{"formula": "amorphous InGaZnO4 (cooled at 3 K/ps)", "case": "O atom (neighbours Ga at 1.90 Å (which has 4 O), Zn at 1.99 Å (4 O), Zn at 2.19 Å (5 O), In at 2.25 Å (6 O)), defect-free, quenched sample 2", "xc": "r2SCAN ΔSCF", "remark": "not checked against measurements; a learned potential made the glass", "O 1s core-level binding energy shift relative to the O average in the defect-free film [eV]": 0.45}